First-principles data

Ag2CuSn2 (space group No. 139); DFT (LDA); calculated band gap 0.0 eV
TiCo4Ge6 (space group No. 121); DFT-PBEsol; calculated band gap 0.0 eV